DFT results

(001)-oriented tetragonal P4mm BaTiO3 sandwiched between SrO-terminated SrRuO3(001) (bottom) and Al(001) (top), with the electrodes shorted, 17 cation planes thick, ending in TiO2, cubic perovskite SrRuO3 and fcc Al strained to fit the film, abrupt single-domain model, polarized away from the top interface, reached by spontaneous reversal from the opposite polarity, at the interface that the polarization points away from
functional: r²SCAN+rVV10
remark: not checked against measurements; an electrode reconstructed
areal density of contacts from the film's O to the electrode's Al: 12.7 per nm²
shortest length of contacts from the film's O to the electrode's Al: 1.88 Å
mean length of contacts from the film's O to the electrode's Al: 1.88 Å
areal density of contacts from the film's Ti to the electrode's Al: 25.4 per nm²
shortest length of contacts from the film's Ti to the electrode's Al: 2.91 Å
mean length of contacts from the film's Ti to the electrode's Al: 2.92 Å